{"formula": "In4TeSeS2", "case": "two-dimensional (2D) nanosheet", "xc": "r2SCAN", "remark": "doubtful", "electron affinity [eV]": 4.13}
{"formula": "monoclinic BiSbO4", "sg": "No. 14", "case": "biaxial ε∥ = -3%, (001) plane", "xc": "PBEsol", "mean electron effective mass [m_e]": 0.43}
{"formula": "trigonal AuCuSn2", "sg": "No. 164", "xc": "PET-OMat-S (machine-learned potential)", "elastic constant C44 [GPa]": 27.04, "Poisson's ratio (Hill average)": 0.352, "longitudinal speed of sound in a polycrystal [km/s]": 3.242, "transverse speed of sound in a polycrystal [km/s]": 1.550, "elastic Debye temperature [K]": 186.3}
{"formula": "orthorhombic MnFe2Ni9", "sg": "No. 65", "case": "biaxial ε∥ = -1.5%, (001) plane", "xc": "PET-OMat-S (machine-learned potential)", "volume [Å³/atom]": 10.9}
{"formula": "monoclinic Si5GeN8", "sg": "No. 6", "case": "biaxial ε∥ = -0.8%, (100) plane", "xc": "SevenNet-l3i5 (machine-learned potential)", "volume [Å³/atom]": 10.8}
{"formula": "orthorhombic Si2N2O", "sg": "No. 36", "case": "biaxial ε∥ = -3%, (010) plane", "xc": "PET-OMat-S+D3(BJ) (machine-learned potential)", "energy relative to the unstrained cell [meV/atom]": 20.40, "mean in-plane stress, positive in tension [GPa]": -9.064}
{"formula": "monoclinic Hf2Se3Te", "sg": "No. 8", "case": "P3m1 configuration", "xc": "MACE-MPA-0+D3(BJ) (machine-learned potential)", "energy relative to the P21/m order [meV/atom]": -2.991}
{"formula": "tetragonal CaPbTi2O6", "sg": "No. 107", "xc": "PBE+U", "volume [Å³/atom]": 13.4}